Calculated properties

compound, case, method, remark, result
"TaN(100) (cubic, clean, distorted)", "C atom (in CH3; bonded to 3 H, and to Ta of the surface; one of 2 alike) of reacted InMe3 (split into CH3In (on Ta) and 2 × CH3 (on Ta)), adsorbed at an areal density of 0.65/nm²", RPBE ΔSCF on r²SCAN+rVV10 geometries, "its lab check passed, but had no case like this; the thin slab distorts; the surface is metastable, as it has a lower form; the slab is probably too thin, so it may be 0.4 eV off; other products may be lower", Fermi-referenced C 1s XPS binding energy calibrated to a single measured peak 283.73 eV
amorphous InGaZnO4 generated with a cooling rate of 270 K/ps, "O atom (neighbours Ga at 1.90 Å (which has 5 O), Ga at 2.04 Å (5 O), In at 2.12 Å (6 O), In at 2.30 Å (6 O)), non-defective cell, melt-quench realization 7", LAK ΔSCF on r²SCAN geometries, not checked against measurements; a learned potential made the glass, ΔBE(O 1s) relative to the O mean in the defect-free film 0.00 eV